First-principles data

[r2SCAN meta-GGA] zinc-blende GaN in F-43m, Ag substituting for Ga, 1 in 16: energy of substitution = 5.98 eV
[DFT-LDA] Zr₂Hf₃Se₆Te₄ in P3m1, tantalum incorporated on the zirconium sublattice (site 1 of 2), site fraction 1/6 (remark: doubtful: it includes the strain energy of another functional's geometry): energy of substitution = 1.80 eV
[GGA-PBEsol] KB₂SbO₆ in R3̄, titanium incorporated on the antimony sublattice, site fraction 1/4 (remark: doubtful: two programs disagree under PBEsol): energy of substitution = -2.73 eV
[MACE-MPA-0 (machine-learned potential)] Ag₃SO₄F in P4̄3m, cadmium incorporated on the silver sublattice, site fraction 1/12: energy of substitution = -1.62 eV
[r2SCAN meta-GGA] cadmium diarsenide in I4₁22, calcium incorporated on the cadmium sublattice, site fraction 1/16: energy of substitution = -1.76 eV
[MACE-MPA-0 (machine-learned potential)] Heusler GaMnCo₂, chromium incorporated on the manganese sublattice, site fraction 1/8: energy of substitution = 0.63 eV
[r²SCAN+D3(BJ)-ATM] IGZO in R3m, iridium incorporated on the indium sublattice, site fraction 1/7 (remark: doubtful: it includes the strain energy of another functional's geometry): energy of substitution = 3.24 eV
[r²SCAN+D3(BJ)-ATM] WVS3Se in P3m1, I substituting for S (site 1 of 6), 1 in 18 (remark: doubtful: it includes the strain energy of another functional's geometry): energy of substitution = 2.02 eV
[PET-OMAD-S (machine-learned potential)] Co₄WNb in P3̄m1, zirconium incorporated on the niobium sublattice, site fraction 1/6: energy of substitution = -0.35 eV
[HSE06 hybrid DFT] vanadium disilicide in I4/mmm, lead incorporated on the silicon sublattice, site fraction 1/18: energy of substitution = 3.69 eV
[GAM] FeTiBa₂O₆ in Fm3̄m, vanadium incorporated on the titanium sublattice, site fraction 1/4 (remark: doubtful: it includes the strain energy of another functional's geometry): energy of substitution = 0.85 eV
[GGA-PBEsol] stannite copper zinc germanium sulfide, iridium incorporated on the copper sublattice, site fraction 1/8: energy of substitution = 2.54 eV
[r2SCAN meta-GGA] Sb2Se2Te in R-3m, Al substituting for Sb, 1 in 26 (remark: doubtful: it includes the strain energy of another functional's geometry): energy of substitution = -1.23 eV
[r2SCAN meta-GGA] SnZrS₂Te₂ in P3m1, antimony incorporated on the tin sublattice (next to 6 Te), site fraction 1/8 (remark: doubtful: it includes the strain energy of another functional's geometry): energy of substitution = 0.42 eV
[GGA-PBEsol] In₃Au₁₃ in P6̄m2, gallium incorporated on the indium sublattice (site 1 of 2), site fraction 1/6 (remark: doubtful): energy of substitution = 0.23 eV
[SevenNet-l3i5 (machine-learned potential)] SnTiSc₂N in P4/mmm, phosphorus incorporated on the nitrogen sublattice, site fraction 1/6: energy of substitution = 2.10 eV
[r²SCAN+D3(BJ)] AlGa₂InSe₄ in P3m1, mercury incorporated on the aluminum sublattice (next to 1 In and 3 Se), site fraction 1/6: energy of substitution = 1.44 eV
[DFT-LDA] CoGa4Al in I4/mcm, Sn substituting for Al, 1 in 4 (remark: doubtful: it includes the strain energy of another functional's geometry): energy of substitution = 0.98 eV
[HSE06 hybrid DFT] Sn₄AgPd in P4/mmm, lead incorporated on the tin sublattice, site fraction 1/16: energy of substitution = 0.13 eV
[MS-PBEl] KP2BiS6 in P21, Br substituting for S (site 2 of 6), 1 in 24 (remark: doubtful: it includes the strain energy of another functional's geometry): energy of substitution = 0.80 eV
[HSE06 hybrid DFT] PdSrSi₃ in I4mm, arsenic incorporated on the silicon sublattice (5-fold site), site fraction 1/27: energy of substitution = -0.36 eV
[MACE-MPA-0 (machine-learned potential)] Nb2CN in P-6m2, O substituting for N (site 2 of 2), 1 in 12: energy of substitution = -0.88 eV
[r2SCAN meta-GGA] Ni₂Ti₃Si₄ in C2/m, silver incorporated on the nickel sublattice, site fraction 1/8: energy of substitution = 2.49 eV
[r2SCAN meta-GGA] Al₆C₃N₂ in R3̄m, boron incorporated on the carbon sublattice (4-fold site), site fraction 1/12 (remark: doubtful): energy of substitution = 2.63 eV
[OFR2] NiSi2 in Fm-3m, Pt substituting for Si, 1 in 32 (remark: doubtful: it includes the strain energy of another functional's geometry): energy of substitution = -1.35 eV
[SevenNet-0 (machine-learned potential)] InNi₅P in P4/mmm, sulfur incorporated on the phosphorus sublattice, site fraction 1/4: energy of substitution = 1.05 eV
[optB88-vdW] antiperovskite Rb3AuO in Pm-3m, Se substituting for O, 1 in 7 (remark: doubtful: it includes the strain energy of another functional's geometry): energy of substitution = 1.12 eV
[optB88-vdW] Ti3SnC in C2/m, V substituting for Ti (site 2 of 2), 1 in 18 (remark: doubtful: it includes the strain energy of another functional's geometry): energy of substitution = 0.76 eV
[GGA-PBEsol] ZrScS in P4/nmm, indium incorporated on the scandium sublattice, site fraction 1/8: energy of substitution = 2.27 eV
[GGA-PBEsol] Ga3AlNP3 in Pmm2, Si substituting for Ga (site 3 of 3), 1 in 12: energy of substitution = 0.80 eV
[GGA-PBEsol] Ga₂ZnCuRh₄ in P4/mmm, tin incorporated on the gallium sublattice (site 2 of 2), site fraction 1/8: energy of substitution = 0.26 eV
[GGA-PBEsol] kesterite Cu2ZnSnSe4 in I-4, Pt substituting for Sn, 1 in 5: energy of substitution = 1.59 eV